We ran DFT (PBE) on LaYSe₂ (P4/mmm) (remark: doubtful: it includes the strain energy of another functional's geometry) and found that its energy of mixing from LaSe and YSe in the Fm-3m structure is 36.93 meV/atom.